Formula	Case	Functional	Remark	Lower bound on the base-10 logarithm of the uptake rate on W(110) relative to SiO2 at 150 °C	Lower bound on the base-10 logarithm of the uptake rate on W(110) relative to SiO2 at 250 °C	Lower bound on the base-10 logarithm of the uptake rate on W(110) relative to SiO2 at 350 °C	Upper bound of log_10(r_W(110)/r_SiO2), r = uptake rate, at 150 °C	Upper bound of log_10(r_W(110)/r_SiO2), r = uptake rate, at 250 °C	Upper bound of log_10(r_W(110)/r_SiO2), r = uptake rate, at 350 °C
bare tungsten(110) versus amorphous SiO2, OH coverage 4.1 nm⁻²	initial uptake of HfCl4 after the inhibitor dichlorodimethylsilane (100 Pa; a full layer wherever it stays), precursor gas at 10 Pa	transition-state theory on r2SCAN+rVV10 (no better than guessing on published processes)	this method missed its lab check on sticking probabilities; first steps on ideal surfaces, not a film's selectivity; one patch of a glass that a learned potential made; the limits are for a further step that takes 1 s or no time; the slab has a lower form; this approach missed its lab check on selectivity; uptake on W(110) is rough	-8.3	-10.1	-11.3	0.0	0.0	0.0